With ωB97M-V/SMD//B3LYP-D4, we obtain for the attack of F⁻(aq) that cleaves the Ti–O linkage in Ti(OH)₃–OSi(OH)₃ (a molecular model of titanium silicate) (3 further explicit waters, etchant at 1 mol/L, a path on which the metal first binds the new group) (remark: this method missed its lab check; includes the metal's uptake of water; the metal may hold too few waters; forms with a further bridge, which can be much lower, were left out) an electronic energy of the reactant complex relative to the separated reactants of -85.4 kJ/mol, an electronic energy of the first transition state relative to the separated reactants (Ti-F forms) of -76.4 kJ/mol, an electronic energy of the first intermediate relative to the separated reactants (with the bond whole and a new group other than water on the metal) of -115.3 kJ/mol, an electronic energy of the second transition state relative to the separated reactants (2 H transfers) of -63.0 kJ/mol, an electronic energy of the second intermediate relative to the separated reactants (with the bond whole and a new group other than water on the metal) of -83.9 kJ/mol and an electronic energy of the third transition state relative to the separated reactants (Ti-O breaks) of -78.2 kJ/mol.
Calculations on Si nitride Si-N bond cleavage by OH⁻ (Si(NH₂)₃-N(SiH₃)₂ cluster, aqueous phase) (3 further explicit waters, etchant at 1 mol/L, associative path) with ωB97M-V/SMD//B3LYP-D4 (remark: this method missed its lab check) yield an electronic energy of the reactant complex relative to the separated reactants of -32.3 kJ/mol, an electronic energy of the first transition state relative to the separated reactants (Si-O forms) of -8.0 kJ/mol, an electronic energy of the intermediate relative to the separated reactants (adduct) of -48.9 kJ/mol, an electronic energy of the second transition state relative to the separated reactants (Si-N breaks) of -22.6 kJ/mol and an electronic energy of the product complex relative to the separated reactants of -85.6 kJ/mol.
With ωB97M-V/SMD//B3LYP-D4, we obtain for the aqueous oxidation of the Si-C bond of Si(OSiH3)3-CH3 (a cluster model of a low-k organosilicate) by HO2⁻ (3 further explicit waters, etchant at 1 mol/L, multistep oxidation) (remark: this method missed its lab check) an electronic energy of the reactant complex relative to the separated reactants of -31.0 kJ/mol, an electronic energy of the first transition state relative to the separated reactants (Si-O forms) of -16.4 kJ/mol, an electronic energy of the intermediate relative to the separated reactants (adduct) of -56.9 kJ/mol and an electronic energy of the product complex relative to the separated reactants of -408.5 kJ/mol.
With ωB97M-V/SMD//B3LYP-D4, we obtain for the oxidation of the Ge–H bond in the SiGe cluster model GeH(SiH₃)F–H by H₂O₂ in aqueous solution (3 further explicit waters, etchant at 1 mol/L, multistep oxidation) (remark: this method missed its lab check) an electronic energy of the reactant complex relative to the separated reactants of -27.1 kJ/mol, an electronic energy of the first transition state relative to the separated reactants (Ge-O forms and 2 H transfers) of 15.4 kJ/mol, an electronic energy of the intermediate relative to the separated reactants (adduct) of 13.2 kJ/mol and an electronic energy of the product complex relative to the separated reactants of -417.1 kJ/mol.